formula; space group; case; theory; remark; result
monoclinic HfO2; -; Pd on the Hf site (Pd_Hf), μ_tot(q = 0) = 0 μB, μ_tot(q = -1) = 1 μB; r2SCAN; such barriers missed their lab check, and real ones can be far lower; electron capture barrier from Marcus theory (initial charge state 0) 0.71 eV
Mo at the (11-22)[1-100] symmetric tilt grain boundary in hcp Ru; -; substituting for Ru, 4.23 solute atoms per nm²; r2SCAN; -; "nearest-neighbor Mo-Ru distance (shortest) 2.64 Å; Bader partial charge on the Mo solute 0.83 e; GB expansion along the plane normal, referenced to the clean GB 0.03 Å"
gas-phase dissociative ionization e⁻ + B(SiMe3)Cl2 → B(SiMe3)Cl⁺ + Cl + 2 e⁻; -; -; B2GP-PLYP-D3(BJ)//ωB97X-D3(BJ); not checked against measurements; thermochemical threshold at 0 K 11.30 eV
Si(111), with one OH on each top Si atom; -; etch step (*Si)3Si(OH) + HF(g) → (*Si)3SiF + H2O(g) (HF replacing OH), cell area 1.15 nm²; r2SCAN+rVV10; -; "r(Si-F) at the TS, bond formed 2.23 Å; r(O-H) at the TS, bond formed 0.99 Å; fluorine-hydrogen distance in the transition-state geometry, for the bond that breaks 1.68 Å; silicon-oxygen distance in the transition-state geometry, for the bond that breaks 1.83 Å; lower-bound estimate of the imaginary harmonic frequency at the transition state 223 1/cm"
OH-terminated α-cristobalite SiO2(101) bearing 4.9 single Si–OH groups per square nanometer; -; "surface O atom (bonded to 2 Si; 1.9 Å below the surface's top heavy atom; one of 12 alike)"; r2SCAN on r2SCAN+rVV10 geometries; -; "Bader atomic charge q(O) in the electronic ground state -1.62 e; Bader charge on O in the core-hole state, including the charge of the hole -0.90 e; highest minus lowest initial-state O 1s core-level shift (CLS) among like atoms 0.10 eV"
bare Ru(0001) vs. a-SiO2 (4.1 OH/nm²); -; "initial uptake of bis(cyclopentadienyl)ruthenium after the inhibitor butylphosphonic acid (100 Pa; a layer with a one-molecule gap in each cell wherever it stays), p_precursor = 10 Pa"; transition-state theory on r2SCAN+rVV10 (no better than guessing on published processes); "this method missed its lab check on sticking probabilities; first steps on ideal surfaces, not a film's selectivity; one patch of a glass that a learned potential made; the slab has a lower form; this approach missed its lab check on selectivity; uptake on Ru(0001) is rough"; "log10 of the ratio of the uptake rate on Ru(0001) to that on SiO2 at 150 °C -0.4; log10 of the ratio of the uptake rate on Ru(0001) to that on SiO2 at 250 °C -0.2"
fluorine substituting for oxygen in amorphous InGaZnO4 generated with a cooling rate of 270 K/ps; -; O site, original bond lengths Ga–O 1.88 Å, In–O 2.18 Å, Ga–O 2.22 Å, In–O 2.30 Å, E_F at the CBM, referenced to ½F2 and ½O2; HISS; "a learned potential made the glass; not checked against measurements; one site in one model; may include the glass's own relaxation"; charged-state formation energy (q = +1) -0.17 eV
amorphous WO3 with 4.1 × 10¹⁴ OH/cm² (model of W native oxide); -; "HfCl4 adsorbed on a full inhibitor layer of acetic acid (bound by AcOH + OH* → C2H3O2* + H2O; 3.4 per nm²), less one molecule per cell,, 1.46 nm² periodic slab, gas held at 10 Pa"; transition-state theory on r2SCAN+rVV10; "not checked against measurements; a structure isn't fully relaxed; one patch of a glass that a learned potential made; with estimated vibrations"; lg θ_eq for molecular adsorption at 250 °C, with no reactions considered -0.1
gas-phase reaction Ge(OiPr)4 → Ge(OH)(OiPr)3 + propene; -; -; transition-state theory on ωB97M-V//PBE0-D3(BJ); not checked against measurements; "common logarithm of the unimolecular rate coefficient in the high-pressure limit (s⁻¹), 200 °C -13.1; common logarithm of the unimolecular rate coefficient in the high-pressure limit (s⁻¹), 300 °C -8.3; common logarithm of the unimolecular rate coefficient in the high-pressure limit (s⁻¹), 400 °C -4.9"
wurtzite GaN; -; Zn–B defect pair (Zn_Ga–B_Ga), charge -1, C1 symmetry, local vibrational mode: the 7th highest of 8, in a phonon gap; r2SCAN; its lab check passed, but had no case like this; ¹¹B→¹⁰B isotope shift of the harmonic frequency for the defect's B atom 4.3 1/cm
TiAlN2; I41/amd; Ni on Al's site, an ordered alloy; r2SCAN; not checked against measurements; Ni impurity formation energy, referenced to bulk Ni and bulk Al 2.51 eV
polar orthorhombic (Pca21) ZrO2 with Ge on 3.12% of the cation sites and uncompensated vacancies on 3.12% of the O sites; -; stress-free, one quasi-random Zr31GeO62 cell; r2SCAN+rVV10; -; "⟨Z*⟩ of Ge 1.05 e; ⟨Z*⟩ of Zr 5.40 e; ⟨Z*⟩ of O -2.72 e"
clean GaN(10-10) surface; -; reaction Al (adatom) + Ga (top layer) → Al (top layer) + Ga (adatom) (an adatom's exchange into the top layer), surface supercell of 1.32 nm²; RPBE//r2SCAN+rVV10; not checked against measurements; reaction energy -1.74 eV
reactant complex of the gas-phase reaction HfCpCl3 + cyclo[NHSiH2NHSiH2] → Hf(cyclo[NSiH2NHSiH2])CpCl2 + HCl; -; "singlet; second reactant: a molecular model of a silazane ring of two Si; surface modeled: silicon nitride"; ωB97X-D3(BJ); -; "r_Hf–Cl (bond cleaved in the reaction) 2.43 Å; Mayer bond order of the Hf–Cl bond broken in the reaction 0.93; r_H–N (bond cleaved in the reaction) 1.02 Å; Mayer bond order of the H–N bond broken in the reaction 0.90; Hf-N internuclear distance for the bond formed in going from reactants to products 2.33 Å; Mayer bond index of the Hf-N bond that the reaction creates 0.43"
a-Al2O3 (7.2 OH/nm²); -; "MoOCl4 adsorbed on a full inhibitor layer of aniline (bound by aniline + OH* → C6H6N* + H2O; 4.5 per nm²), supercell area of 1.11 nm²"; transition-state theory on r2SCAN+rVV10; "not checked against measurements; one patch of a glass that a learned potential made; the adsorbed precursor is ionized, so this holds only at about one per cell; the slab has a lower form; with estimated vibrations"; "Arrhenius activation energy for molecular desorption (400 °C) 0.62 eV; log10(A_des / s⁻¹) for molecular desorption at 400 °C 16.3; log10 of the rate constant for non-dissociative desorption in s⁻¹ at 250 °C 10.3; log10 of the rate constant for non-dissociative desorption in s⁻¹ at 400 °C 11.6; log10 of the rate constant for non-dissociative desorption in s⁻¹ at 550 °C 12.5"
ZrO2(001) (monoclinic, clean surface); -; "surface O atom (bonded to 4 Zr; 2.0 Å below the surface's top heavy atom; one of 4 alike)"; r2SCAN on r2SCAN+rVV10 geometries; the surface is metastable, as it has a lower form; "Bader atomic charge q(O) in the electronic ground state -1.36 e; Bader charge on O in the core-hole state, including the charge of the hole -0.84 e"
beta-MgPd3; -; relaxed using the r2SCAN functional; r2SCAN + spin-orbit coupling; -; mean Fermi velocity v_F 5.84 ×10⁵ m/s
Ia-3 In2O3 with 9.5×10²⁰ Cl atoms/cm³ occupying 2.08% of the O positions; -; periodic dopants in charge state q = 0, undoped lattice parameters from r2SCAN, w/o SOC; r2SCAN; not checked against measurements; "shift of the valence band maximum on doping, referenced to the host atomic cores -0.033 eV; spectral weight retained by the valence band edge 97 %; proportion of the VBM wavefunction residing on Cl 0.7 %; ΔE_C on doping (host-core aligned) -0.016 eV; unfolded spectral weight of the conduction band minimum 98 %; Cl character of the CBM 0.8 %"
F-terminated Si0.5Ge0.5(100)-(2×1) surface with one F per dimer atom; -; "etch step (*Si)SiF3 + F(g) → *Si• + SiF4(g) (F• breaking the last Si-Si back bond; once the site has reacted with 2 F2), initial bond lengths of one Si at the site: Si–F 1.56, 1.59 and 1.60 Å, Si–Si 2.34 Å, 1.22 nm² surface cell"; RPBE//r2SCAN+rVV10; "not checked against measurements; one random arrangement of the alloy"; energy change of reaction, separated reactants to products after desorption -4.93 eV
clean (111) facet of Cu; -; butyl(dimethylamino)dimethylsilane adsorbed, supercell area of 1.48 nm²; r2SCAN+rVV10; -; "d_min(N_molecule–Cu_surface) 2.30 Å; largest Si-N bond stretch on adsorption 4 %; sum of the Bader net atomic charges over the adsorbed molecule -0.01 e"
the aqueous cleavage of the Si-Br bond of SiH2(SiH3)-Br (a cluster model of silicon after a halogen's etch) by water (helped by HF); -; 3 further explicit waters, etchant at 1 mol/L, associative path; ωB97M-V/C-PCM//B3LYP-D4; this method missed its lab check; "free energy of the pre-reaction complex with respect to the isolated reactants at 25 °C 30.0 kJ mol⁻¹; Gibbs free energy change for forming the intermediate adduct from the separated reactants at 25 °C 14.4 kJ mol⁻¹; ΔG_TS2 (Si-Br breaking + 2 H transfers, T = 25 °C, relative to the free reactants) 21.1 kJ mol⁻¹; relative free energy of the product complex (PC) at 25 °C, with the sum of the isolated reactants set to zero 4.4 kJ mol⁻¹"
wurtzite Al0.67Sc0.33N with Ga on 8.33% of the cation sites; -; (0001) film at -2% biaxial strain, one quasi-random Al28Sc16Ga4N48 cell, single domain; PBEsol; not checked against measurements; "stiffness matrix element C11 307 GPa; stiffness matrix element C12 159 GPa; stiffness matrix element C13 135 GPa; stiffness matrix element C33 245 GPa; stiffness matrix element C44 78 GPa"
ZnO (P63mc) with Mo on 2.78% of the Zn sites (1.2×10²¹ cm⁻³); -; periodic array of neutral dopants, at the undoped r2SCAN lattice, site symmetry 3m, no spin-orbit coupling; LAK on r2SCAN geometries; the same calculation in HSE06 missed its lab check; computed energy gap change due to doping, between the band edges of host character -0.027 eV
Cu2O(100) with 5.6 bridging OH per nm² (a model of copper's native oxide), carrying the product of Ru(EtCp)2 → C14H17Ru* + H* (by C-H scission, and then H2O leaves to the gas, taking the surface's OH with it); -; reaction Ru(EtCp)(C7H8)* + H2 → RuH(C7H8)* + EtCpH, 1.43 nm² periodic slab, gas held at 10 Pa; transition-state theory on r2SCAN+rVV10; "not checked against measurements; the precursor's own reaction is doubtful; the reference surface relaxed to a lower form; the surface rearranged as it relaxed"; "Arrhenius activation energy of the reaction from the adsorbed state at 250 °C 1.80 eV; log10 of the attempt frequency for reaction from the adsorbed state in s⁻¹ at 250 °C 11.1; log k (base 10, k in s⁻¹) for the surface reaction from the adsorbed state at 250 °C -6.2; log10 of the rate constant of the reverse reaction in s⁻¹ at 250 °C 12.7; Arrhenius activation energy for desorption of the gaseous product at 250 °C 0.77 eV; log10 of the frequency factor for desorption of the gaseous product in s⁻¹ at 250 °C 18.7"